Computed values

1. GaSb:O (F-43m, [O] = 1.1×10²¹ cm⁻³, 6.25% of the Sb sublattice), periodically repeated neutral dopants, r2SCAN+rVV10 lattice constants of the pristine host, site symmetry 3m: r2SCAN meta-GGA (remark: not checked against measurements; another form is close in energy, and other methods may prefer it) average bond length around O 2.367 Å, smallest interatomic separation between O and its nearest neighbors (NN) 2.015 Å, maximum O–ligand bond length 3.424 Å, deviation of the oxygen position from the ideal site 0.53 Å, average nearest-neighbor distance of the replaced atom in the undoped crystal 2.643 Å, calculated lattice-strain contribution to the doping-induced band gap change 0.201 eV